DFT results

transition-state theory on HSE06-D3(BJ)//r2SCAN+rVV10 gives the reaction Ru(chd)(CO)2* + H2 → RuH(CO)2(chd·H)* (and then RuC8H10O2 leaves to the gas) on β-Si3N4(0001) with 6.0 OH and 6.0 NH per nm², carrying the product of Ru(chd)(CO)3 → Ru(chd)(CO)2* + CO (1.50 nm² cell, gas at 10 Pa) (remark: not checked against measurements; a higher saddle may lie on the way; a lower path may exist; an unconfirmed saddle; an upper limit; the adsorbed and transition states count from slightly different forms of the surface; the reference surface relaxed to a lower form; the saddle may be that of another motion; the slab has a lower form; with estimated vibrations) a log10 of the net turnover frequency in s⁻¹ at 150 °C, neglecting competing reactions of -8.0, a log10 of the net turnover frequency in s⁻¹ at 250 °C, neglecting competing reactions of -5.9, a log10 of the net turnover frequency in s⁻¹ at 350 °C, neglecting competing reactions of -4.5 and a log10 of the net turnover frequency in s⁻¹ at 450 °C, neglecting competing reactions of -3.4.
r2SCAN+rVV10 gives the reaction Hf(NMe2)4 → C8H23HfN4* + H* (by C-H scission; Hf(NMe2)4 = tetrakis(dimethylamido)hafnium) at a full inhibitor layer of butanethiol (bound by BuSH → C4H9S* + H*; 4.4 per nm²) on bare NiSi(010), in the setting Pnma, whose b is the shortest axis (1.13 nm² cell) (remark: not checked against measurements; crowded by its periodic images; the slab has a lower form) an activation energy E$_a$ referenced to the adsorbed state of 2.66 eV.
transition-state theory on rev-vdW-DF2//r2SCAN+rVV10 gives the reaction [C4H9S]* + AlEt3 → Et* + [C4H9S]AlEt2 (AlEt3 = triethylaluminium) at a full inhibitor layer of butanethiol (bound by BuSH → C4H9S* + ½ H2; 5.7 per nm²) on pristine Ru(0001) (1.57 nm² slab cell, gas phase at 10 Pa) (remark: not checked against measurements; from a constrained structure, not a true saddle; with estimated vibrations) an Arrhenius activation energy of the reaction from the adsorbed state at 250 °C of 3.48 eV, a log10 of the rate constant from the adsorbed state in s⁻¹ at 250 °C of -22.8 and a base-10 logarithm of the reactive sticking coefficient, 250 °C of -36.8.
transition-state theory on optB88-vdW//r2SCAN+rVV10 predicts that the reaction [C4H7O]* + MoF6 → F* + [C4H7O]MoF5* at a full inhibitor layer of butanal (bound by butanal → C4H7O* + ½ H2; 5.9 per nm²), less one molecule per cell, on pristine Mo(110) (1.54 nm² slab cell, gas phase at 10 Pa) (remark: not checked against measurements; from a constrained structure, not a true saddle; the adsorbed precursor is ionized, so this holds only at about one per cell; with estimated vibrations) has a log10 of the rate constant from the adsorbed state in s⁻¹ at 400 °C of 5.5.
rev-vdW-DF2//r2SCAN+rVV10 predicts that the reaction RuCpEt(CO)2 → Ru(C5H5)Et(CO)* + CO (RuCpEt(CO)2 = dicarbonyl(cyclopentadienyl)(ethyl)ruthenium) at a full inhibitor layer of acetic acid (bound by AcOH + OH* → C2H3O2* + H2O; 3.4 per nm²) on a-SiO$_2$ with a surface OH coverage of 4.1 per nm² (1.45 nm² supercell) (remark: not checked against measurements; an unconfirmed saddle; one patch of a glass that a learned potential made; the slab has a lower form) has a ΔE$_{TS}$ (vs. separated reactants) of 1.79 eV, an activation energy E$_a$ referenced to the adsorbed state of 2.44 eV and a ΔE$_{TS}$ = E$_{TS}$(with inhibitor) − E$_{TS}$(without inhibitor), best site on each surface of 0.37 eV.
transition-state theory on ωB97M-V//r2SCAN+rVV10 predicts that the reaction O-H* + Y(MeCp)3 → O-Y(MeCp)2* + MeCpH (Y(MeCp)3 = tris(methylcyclopentadienyl)yttrium) at a full inhibitor layer of (dimethylamino)trimethylsilane (bound by SiMe3(NMe2) + H* → SiC3H9* + C2H7N; 2.5 per nm²) on a-HfO$_2$ with a surface OH coverage of 6.7 per nm² (1.19 nm² slab cell, gas phase at 10 Pa) (remark: not checked against measurements; a surface atom is drawn up, over an unknown barrier; an unconfirmed saddle; one patch of a glass that a learned potential made; with estimated vibrations) has an Arrhenius activation energy of the reaction from the adsorbed state at 250 °C of 2.54 eV, a log10 of the rate constant from the adsorbed state in s⁻¹ at 250 °C of -13.4, a log10(k_−1/s⁻¹) for the reverse step at 250 °C of 6.2 and a base-10 logarithm of the reactive sticking coefficient, 250 °C of -22.4.
r2SCAN+rVV10 predicts that the reaction Mo(cht)(CO)2* + H2 → MoH(cht)(CO)2* + H* (with that H on an atom that held the fragment) on amorphous MoO3 with 4.1 OH per nm² (a model of molybdenum's native oxide), carrying the product of Mo(cht)(CO)3 → Mo(cht)(CO)2* + CO (1.46 nm² supercell) (remark: one patch of a glass that a learned potential made; the precursor's own reaction is doubtful; the reference surface relaxed to a lower form; the surface rearranged as it relaxed) has a d(H–O) of the new bond in the product of 0.97 Å and a d(Mo–H) of the new bond in the product of 1.73 Å.
r2SCAN+rVV10 predicts that the reaction O-H* + RuCp2 → O-Ru(C5H5)* + CpH (RuCp2 = bis(cyclopentadienyl)ruthenium) on OH/H-terminated Si(100)-(2×1) (one of each per dimer, all OH on the same side of the dimer row) (1.18 nm² supercell) has a H–C separation at the saddle point for the bond that forms of 1.31 Å, a Ru–O separation at the saddle point for the bond that forms of 2.14 Å, an O–H separation at the saddle point for the bond that breaks of 1.29 Å, a Ru-C interatomic distance at the TS geometry (min. of 5 bonds broken in the reaction) of 2.16 Å, a longest ruthenium–carbon distance in the transition state among the 5 such bonds broken in the reaction of 2.95 Å and a lower bound on ν$_{imag}$ of the transition state of 1054 cm-1.